Compound; System; Method; Remark; Result
gas-phase dissociative electron attachment e⁻ + GeMe2(OMe) → GeMe(OMe) + CH3⁻; -; CCSD(T)//ωB97X-D3(BJ); not checked against measurements; thermochemical threshold energy at 0 K 1.47 eV
m-ZrO2(-111) hydroxylated with 4.5 bridging OH nm⁻²; "reaction Ru(tmm)(CO)3 → RuC7H6O3* (in which its C bonds to the surface's O; Ru(tmm)(CO)3 = tricarbonyl(trimethylenemethane)ruthenium), 1.33 nm² supercell"; HSE06-D3(BJ)//r²SCAN+rVV10; r2SCAN+rVV10 missed its lab check on barriers; "activation barrier (from the adsorbed state) 0.82 eV; transition-state energy (relative to the separated reactants) -0.06 eV"